First-principles data

crystal; symmetry; system; functional; remark; result
Sc6RuP2; P-62m; -; MACE-MPA-0 (machine-learned potential); -; bulk modulus 93 GPa
TaSnS2Se2; P-3m1, no. 164; neutral Sn on the Ta site, calculated in a cell of 24 atoms; TM; -; N(E) within ~0.4 eV of EF 0.264 states/eV per atom
trilayer nickelate La-438; -; W dopant on a Ni site (site 1 of 2), 1 of 6 replaced; r2SCAN meta-GGA; -; "a 4.000 Å; lattice parameter c 26.30 Å; average distance from the dopant site to its 4 nearest neighbors 1.989 Å; relative change in mean atomic volume 3.512 %"
Ag4SnBi; F-43m, no. 216; Sb dopant on a Bi site, 1 of 4 replaced; r²SCAN+SOC; doubtful: it includes the strain energy of another functional's geometry; energy of substitution 0.10 eV